Crystal; Space group; Case; Method; Remark; E_form [eV]
CaZnSi₂N₄; I-4, No. 82; neutral vacant Ca site, relative to the pure elements, supercell of 40 atoms; GGA-PBEsol; -; 6.44
Ca₂Pt₄ZnSn₃; P-4m2, No. 115; neutral vacant Pt site (site 2 of 3), relative to the pure elements, supercell of 30 atoms; MACE-MPA-0 (machine-learned potential); -; 0.75
Ba₂Mg₄GaSn₃; P-4m2, No. 115; neutral interstitial Ba, relative to the pure elements, supercell of 30 atoms; SevenNet-0 (machine-learned potential); doubtful: the cell's symmetry or starting geometry may have kept it from a lower structure; 1.21
Mg₃Cd₂HgS₆; Cm, No. 8; neutral vacant Mg site (site 2 of 3), relative to the pure elements, supercell of 36 atoms; r2SCAN+rVV10; -; 6.32
La₄CuZn; P4/mmm, No. 123; neutral Cu-on-Zn antisite defect, relative to the pure elements, supercell of 24 atoms; HSE; doubtful: it includes the strain energy of another functional's geometry; 0.46
TiMo₂Al₂; P4/mbm, No. 127; neutral vacant Ti site, relative to the pure elements, supercell of 30 atoms; HSE; doubtful: it includes the strain energy of another functional's geometry; 4.00
Ag₃O; P-31m, No. 162; neutral vacant Ag site, 24-atom cell, O-rich growth conditions; MACE-MPA-0 (machine-learned potential); -; 0.73
AuHf; P4/nmm; neutral H interstitial, 32-atom cell, from the pure elements; vdW-DF-cx; doubtful: it includes the strain energy of another functional's geometry; -0.88
Ca₂RhAgN; P4/mmm, No. 123; neutral Ag-on-Rh antisite defect, relative to the pure elements, supercell of 30 atoms; HSE; doubtful: it includes the strain energy of another functional's geometry; 2.14
La3LuO6; Pm; neutral O vacancy (site 2 of 6), 30-atom cell, from the pure elements; r²SCAN; -; 6.99
YCu₃P₂; P-1, No. 2; neutral vacant Y site, relative to the pure elements, supercell of 24 atoms; GGA-PBEsol; -; 3.28
Zn2Ga3Al6; R-3m; neutral Ga-on-Zn antisite, 44-atom cell, from the pure elements; GGA-PBEsol; -; -0.01
K₂VBr₆; Fm-3m, No. 225; neutral vacant vanadium site, relative to the pure elements, supercell of 36 atoms; MACE-MPA-0 (machine-learned potential); -; 6.41
CaYRh₂; P4/mmm, No. 123; neutral vacant Rh site, relative to the pure elements, supercell of 32 atoms; HSE; doubtful: it includes the strain energy of another functional's geometry; 1.29
YSc₂Pd₄In; R-3m, No. 166; neutral Sc-on-Y antisite defect, relative to the pure elements, supercell of 32 atoms; rev-vdW-DF2; doubtful: it includes the strain energy of another functional's geometry; -0.27
Ga2TeS; -; neutral Ga vacancy (next to 1 Ga, 2 S and 1 Te) in a sheet, 32-atom cell, from the pure elements; GGA-PBEsol; doubtful; 1.86